Computed values

Formula & Space group & Case & Functional & Electron affinity [eV] \\
\hline
aluminum orthotantalate & #12 & (1 0 0) surface, 17.4 Å slab & HSE06@PBE & 3.10 \\
Sr$_2$MgH$_6$ & - & thin (10$\bar{1}$0)-oriented layer, roughly 9 angstroms thick, using the ordered phase's crystallographic axes & GGA-PBEsol & 1.24 \\
ScGaZnO$_4$ & #160 & (11$\bar{2}$0) surface, 6.5 Å slab & LDA & 3.60 \\
potassium aluminium tetrafluoride & #119 & (1 0 0) surface, 11.0 Å slab & PW91 & 2.67 \\
yttrium orthoniobate & #13 & (0 0 1) surface, 10.5 Å slab & rVV10 & 3.73 \\
strontium difluoride & - & thin (111)-oriented layer, around 10 angstroms thick, outermost fluorine swapped out for chlorine & HSE & 2.81 \\
indium monoantimonide & - & thin (110)-oriented layer, around 9 angstroms thick, outermost antimony swapped out for arsenic & GGA-PBE & 4.16 \\
ordered Hf$_{0.5}$Ti$_{0.5}$O$_2$ & #119 & (1 0 0) surface, 3.9 Å slab & r²SCAN & 3.42 \\